Simulation summary

brannerite-type zinc metavanadate [C2/m] by r2SCAN meta-GGA => isochoric specific heat capacity (298 K) 0.621 J/g·K
ilmenite-type manganese titanate by r2SCAN+U => isochoric specific heat capacity (298 K) 0.635 J/g·K
copper vanadium oxide Cu3VO6 [Cmc2_1] by r2SCAN meta-GGA => isochoric specific heat capacity (298 K) 0.554 J/g·K
cesium erbium iodide Cs3Er2I9 [P6_3/mmc] by r2SCAN+rVV10 => isochoric specific heat capacity (298 K) 0.184 J/g·K
strontium lanthanum cobalt oxide SrLaCoO4 [I4mm] by r2SCAN+U => isochoric specific heat capacity (298 K) 0.406 J/g·K
yttrium molybdate (Y2Mo3O12) [Pba2] by r2SCAN meta-GGA => isochoric specific heat capacity (298 K) 0.482 J/g·K
NiCrO4 [Cmcm] by r2SCAN+U => isochoric specific heat capacity (298 K) 0.613 J/g·K
cation-ordered orthorhombic zinc titanium nitride by r2SCAN meta-GGA => isochoric specific heat capacity (298 K) 0.517 J/g·K
barium yttrium silver oxide BaYAgO3 [P2_1/m] by r2SCAN meta-GGA => isochoric specific heat capacity (298 K) 0.338 J/g·K
magnesium mercury selenide MgHgSe2 [P2_1/m] by r2SCAN+rVV10 => isochoric specific heat capacity (298 K) 0.249 J/g·K
RbCO2N4 [C2/c] by r2SCAN meta-GGA => isochoric specific heat capacity (298 K) 0.616 J/g·K
ZnBe2Se3 [Cc] by r2SCAN meta-GGA => isochoric specific heat capacity (298 K) 0.397 J/g·K
Sr2GeAsN [P2_1/m] by r2SCAN meta-GGA => isochoric specific heat capacity (298 K) 0.338 J/g·K
zinc orthotitanate (Zn2TiO4) [Fd-3m] by r2SCAN meta-GGA => isochoric specific heat capacity (298 K) 0.565 J/g·K
Ba5SnTe6 [C2/m] by r2SCAN+rVV10 => isochoric specific heat capacity (298 K) 0.188 J/g·K
BaAuF6 [P-1] by r2SCAN meta-GGA => isochoric specific heat capacity (298 K) 0.386 J/g·K